{"compound": "rhombohedral AlLaO3(11-20) surface", "space_group": "R-3c", "system": "10.7 Å thick film", "method": "SevenNet-0 (machine-learned potential)", "specific surface energy [J/m2]": 1.18}
{"compound": "ZrHf2C3(10-10) surface", "space_group": "P-3m1", "system": "5.7 Å thick film", "method": "GGA-PBE", "specific surface energy [J/m2]": 3.78}